DFT results

According to LAK on r²SCAN geometries, germanium-doped c-BN (F-43m) (Ge on 6.25% of B sites, 5.3×10²¹ Ge atoms per cm³) (periodically repeated neutral dopants, lattice constants fixed at the undoped r2SCAN values, no SOC) (remark: not checked against measurements; the Fermi level is uncertain) has an EF relative to the CB edge of 1.133 eV. According to HSE06 on r²SCAN geometries, rhombohedral InGaZnO4 (R3m) with Ge substituting for 11.1% of the Zn (1.4×10²¹ dopants per cm³) (crystal with separate Ga and Zn layers, neutral dopants in a periodic supercell, undoped r2SCAN lattice parameters, Cs site symmetry, without SOC) (remark: not checked against measurements) has an EF relative to the CB edge of 1.978 eV. At the HSE06 on r²SCAN geometries level, Zn2SnO4 (P4122) with Ce on 6.25% of the Zn sites (1.5×10²¹ cm⁻³) (periodic array of neutral dopants, site beside 4 O, at the undoped r2SCAN lattice, site symmetry 2, no spin-orbit coupling) (remark: not checked against measurements) shows a Fermi energy above the conduction band edge for jellium doping of the pure host to the same electron density of 1.439 eV. According to LAK on r²SCAN geometries, MgZnO2 (Pmc2₁) with Ga replacing 3.12% of the Zn atoms, a dopant density of 6.6×10²⁰ cm⁻³ (chemically ordered alloy, periodic neutral impurities, r2SCAN lattice of the undoped host, spin-orbit coupling neglected) (remark: not checked against measurements) has an EF relative to the CB edge of 0.737 eV. At the HSE06 on r²SCAN geometries level, S_P-doped InAlP2 (P-4m2) at 6.25% site fraction, 1.4×10²¹ S/cm³ (chemically ordered alloy, periodic neutral impurities, r2SCAN lattice of the undoped host, spin-orbit coupling neglected) (remark: not checked against measurements; the sampled k-points may miss some valleys) shows a Fermi energy above the conduction band edge for jellium doping of the pure host to the same electron density of 0.437 eV. According to TASK on r²SCAN geometries, ZnO:Sc (P6₃mc) with [Sc] = 5.9×10²⁰ cm⁻³ (1.39% of Zn sites) (periodically repeated neutral dopants, lattice constants fixed at the undoped r2SCAN values, no SOC) (remark: not checked against measurements) has a rigid-band Fermi level above the CBM of the pristine host at the same electron density of 0.789 eV and a rigid-band DOS at EF of the host at the same n-type carrier concentration of 1.4e+21 per eV per cm³. At the r²SCAN level, 2H-CdSe (P6₃mc) doped with I at 6.25% of the Se sites (1.1×10²¹ I per cm³) (periodically repeated neutral impurity, at the pure host's r2SCAN+rVV10 lattice constants, SOC not included) (remark: not checked against measurements) shows a rigid-band Fermi level above the CBM of the pristine host at the same electron density of 1.498 eV and a rigid-band DOS at EF of the host at the same n-type carrier concentration of 2.2e+21 per eV per cm³. According to r²SCAN, the F-43m phase of ZnSe with Cl-for-Se substitution at 6.25% of the Se positions (doping level 1.4×10²¹ cm⁻³) (periodically repeated neutral dopants, lattice constants fixed at the undoped r2SCAN values, no SOC) (remark: not checked against measurements) has a rigid-band Fermi level above the CBM of the pristine host at the same electron density of 1.350 eV and a rigid-band DOS at EF of the host at the same n-type carrier concentration of 6e+21 per eV per cm³. According to TASK on r²SCAN geometries, AlP (F-43m) with Ge on 1.56% of the Al sites (3.8×10²⁰ cm⁻³) (periodic array of neutral dopants, at the undoped r2SCAN lattice, no spin-orbit coupling) (remark: not checked against measurements; dopant states pin the Fermi level, so the carrier count is an estimate) has a rigid-band Fermi level above the CBM of the pristine host at the same electron density of 0.097 eV and a rigid-band DOS at EF of the host at the same n-type carrier concentration of 1.4e+21 per eV per cm³. According to LAK on r²SCAN geometries, wurtzite CdSe, space group P6₃mc (No. 186), doped with Cl at 1.39% of the Se sites (2.4×10^20 cm^-3) (periodically repeated neutral impurity, at the pure host's r2SCAN+rVV10 lattice constants, SOC not included) (remark: not checked against measurements) has a Fermi energy above the conduction band edge for jellium doping of the pure host to the same electron density of 0.740 eV. At the HSE06 on r²SCAN geometries level, chlorine-doped c-SrTiO3 (Pm-3m) (Cl on 2.08% of O sites, 1.0×10²¹ Cl atoms per cm³) (periodically repeated neutral dopants, lattice constants fixed at the undoped r2SCAN values, no SOC) (remark: not checked against measurements; forms that distort the whole host were lower) shows a rigid-band Fermi level above the CBM of the pristine host at the same electron density of 0.167 eV and a rigid-band DOS at EF of the host at the same n-type carrier concentration of 1.1e+22 per eV per cm³. According to TASK on r²SCAN geometries, P-doped ZnO (P63mc, 2.78% of Zn sites substituted, 1.2×10²¹ cm⁻³) (q = 0 dopants in a periodic supercell, undoped-host r2SCAN lattice parameters, site symmetry Cs, scalar-relativistic) (remark: not checked against measurements; another form is close in energy, and other methods may prefer it) has a Fermi energy above the conduction band edge for jellium doping of the pure host to the same electron density of 1.150 eV. According to r²SCAN, InSb:Te (F-43m, N_Te = 9.0×10²⁰ cm⁻³, 6.25% of Sb sites) (periodically repeated neutral impurity, at the pure host's r2SCAN+rVV10 lattice constants, SOC not included) (remark: not checked against measurements) has a rigid-band Fermi level above the CBM of the pristine host at the same electron density of 1.082 eV and a rigid-band DOS at EF of the host at the same n-type carrier concentration of 4.1e+21 per eV per cm³. According to HSE06 on r²SCAN+rVV10 geometries, Br_Se-substituted γ-InSe (R3m) at an Br fraction of 3.12% on the Se site, 5.3×10²⁰ cm⁻³ (bulk layered crystal, charge-neutral dopants in a periodic supercell, site adjacent to 3 In (upper half of its layer in z), lattice of the undoped host from r2SCAN+rVV10, local symmetry 3m, spin-orbit omitted) (remark: not checked against measurements; another form is close in energy, and other methods may prefer it; the sampled k-points may miss some valleys) has a Fermi energy above the conduction band edge for jellium doping of the pure host to the same electron density of 0.820 eV. At the TASK on r²SCAN geometries level, InGaZnO4 (R3m) with [I_O] = 7.7×10²⁰ cm⁻³ (1.56% of all O sites) (layered crystal, Ga and Zn never sharing a layer, neutral dopant supercell, site bonded to 1 Ga and 3 Zn, cell not relaxed after doping (undoped r2SCAN lattice), no spin-orbit) (remark: not checked against measurements) shows an EF relative to the CB edge of 0.945 eV. According to LAK on r²SCAN geometries, the F-43m phase of BP with S-for-P substitution at 6.25% of the P positions (doping level 2.7×10²¹ cm⁻³) (periodically repeated neutral dopants, lattice constants fixed at the undoped r2SCAN values, no SOC) (remark: not checked against measurements) has an EF relative to the CB edge of 0.436 eV. At the TASK on r²SCAN geometries level, InN:Si (P6₃mc) with [Si] = 4.5×10²⁰ cm⁻³ (1.39% of In sites) (periodically repeated neutral dopants, lattice constants fixed at the undoped r2SCAN values, no SOC) (remark: not checked against measurements) shows a rigid-band Fermi level above the CBM of the pristine host at the same electron density of 1.173 eV and a rigid-band DOS at EF of the host at the same n-type carrier concentration of 9.7e+20 per eV per cm³. At the TASK on r²SCAN geometries level, ZnO:La (P6₃mc) with [La] = 5.9×10²⁰ cm⁻³ (1.39% of Zn sites) (periodically repeated neutral dopants, lattice constants fixed at the undoped r2SCAN values, no SOC) (remark: not checked against measurements) shows an EF relative to the CB edge of 0.777 eV. At the HSE06 on r²SCAN geometries level, ZnO (P63mc) with As on 2.78% of the Zn sites (1.2×10²¹ cm⁻³) (periodic array of neutral dopants, at the undoped r2SCAN lattice, site symmetry m, no spin-orbit coupling) (remark: not checked against measurements; another form is close in energy, and other methods may prefer it) shows a Fermi energy above the conduction band edge for jellium doping of the pure host to the same electron density of 1.214 eV. According to LAK on r²SCAN geometries, BAs:Si (F-43m, N_Si = 5.7×10²⁰ cm⁻³, 1.56% of B sites) (periodically repeated neutral dopants, lattice constants fixed at the undoped r2SCAN values, no SOC) (remark: not checked against measurements) has a rigid-band Fermi level above the CBM of the pristine host at the same electron density of 0.193 eV and a rigid-band DOS at EF of the host at the same n-type carrier concentration of 4.7e+21 per eV per cm³. At the r²SCAN level, the F-43m phase of AlP with Se-for-P substitution at 6.25% of the P positions (doping level 1.5×10²¹ cm⁻³) (periodically repeated neutral dopants, lattice constants fixed at the undoped r2SCAN values, no SOC) (remark: not checked against measurements) shows a rigid-band Fermi level above the CBM of the pristine host at the same electron density of 0.517 eV and a rigid-band DOS at EF of the host at the same n-type carrier concentration of 5.4e+21 per eV per cm³. According to TASK on r²SCAN geometries, BP (F-43m) with S on 1.56% of the P sites (6.7×10²⁰ cm⁻³) (periodic array of neutral dopants, at the undoped r2SCAN lattice, no spin-orbit coupling) (remark: not checked against measurements) has an EF relative to the CB edge of 0.194 eV. At the LAK on r²SCAN geometries level, wurtzite CdS, space group P6₃mc (No. 186), doped with Al at 2.78% of the Cd sites (5.5×10^20 cm^-3) (periodically repeated neutral impurity, at the pure host's r2SCAN+rVV10 lattice constants, SOC not included) (remark: not checked against measurements) shows an EF relative to the CB edge of 0.875 eV. According to HSE06 on r²SCAN geometries, Zn2SnO4 (P4122) with Al replacing 6.25% of the Zn atoms, i.e. 1.5×10²¹ Al atoms per cm³ (neutral dopant in a periodic supercell, site coordinated by 6 O, undoped r2SCAN lattice parameters, site symmetry 2, without SOC) (remark: not checked against measurements) has a Fermi energy above the conduction band edge for jellium doping of the pure host to the same electron density of 1.439 eV.